{"formula": "reaction Si2H6* → 2 SiH3* on Ru(10-15) precovered with 2.4 Me-amd per nm²", "case": "1.69 nm² cell, Me-amd: N,N'-dimethylacetamidinate", "xc": "harmonic transition-state theory on r²SCAN+rVV10//rev-vdW-DF2", "remark": "the same calculation in rev-vdW-DF2 missed its lab check on clean surfaces' barriers; an adsorbed state may be short-lived; the barrier may be far too high, as the path may not begin at the reactant's lowest pose; only an estimate, as no saddle converged", "log10 of the backward rate constant in s⁻¹ (300 °C, per site at unit coverages)": 1.4}
{"formula": "loss of one I atom from adsorbed SiF2I2 to the Co/Si-terminated CoSi2(110) surface, leaving SiF2I* and I*", "xc": "harmonic transition-state theory on RPBE//rev-vdW-DF2", "log10 of the backward rate constant in s⁻¹ (300 °C, per site at unit coverages)": -1.3, "log10 of the reaction probability per collision from the gas (300 °C)": -8.2}